Calculated properties

compound	symmetry	functional	magnetic moment per atom [Bohr magnetons per atom]
Ti2Si	I4/mcm	DFT-r2SCAN	0.0